Computed values

Formula & Symmetry & Case & Functional & Result \\
\hline
hcp Al & P63/mmc & Ge substituting for Al, 3.12% Ge & HSEsol & density of electronic states g(E) within roughly 0.4 eV on either side of the Fermi level 0.360 states/eV per atom \\
cubic perovskite BaNbO3 & Pm-3m & Cs substituting for Ba, 1 in 8 & optB88-vdW & density of electronic states g(E) within roughly 0.4 eV on either side of the Fermi level 0.269 states/eV per atom \\
HfTi3Ge2Si6 & C2 & neutral Si vacancy (next to 4 Ge, 1 Hf, 5 Si and 4 Ti), 36-atom cell & HSEsol & density of electronic states g(E) within roughly 0.4 eV on either side of the Fermi level 0.324 states/eV per atom \\
Co$_3$Si & Fm$\bar{3}$m & Al incorporated on the Si sublattice (Al$_{Si}$), 1 out of 8 & DFT (r2SCAN) & density of electronic states g(E) within roughly 0.4 eV on either side of the Fermi level 0.593 states/eV per atom; spin polarisation near the Fermi level -46.17 %; net spin magnetic moment per cell 35.7 Bohr magnetons; highest spin magnetic moment among all atomic sites 1.928 Bohr magnetons \\